{"formula": "alpha-Al2O3", "case": "(C_Al + Hf_Al) complex, defect charge +2, C3 point symmetry", "xc": "PBEsol at r2SCAN's lattice", "interatomic distance d_C–O from the defect C, averaged over 3 adjacent O atoms [Å]": 1.302}
{"formula": "α-quartz SiO2", "sg": "P3_221", "case": "(C_Si + Zr_Si) complex, defect charge 0, C1 point symmetry", "xc": "HSE06 at r2SCAN's lattice", "remark": "the structure may be metastable in r2SCAN", "interatomic distance d_C–O from the defect C, averaged over 3 adjacent O atoms [Å]": 1.372}